First-principles data

Within r2SCAN meta-GGA, orthorhombic SrCaPd$_2$O$_5$ (strontium calcium palladium oxide) (P2$_1$2$_1$2) is found to have a formation energy of -1.72 eV/atom.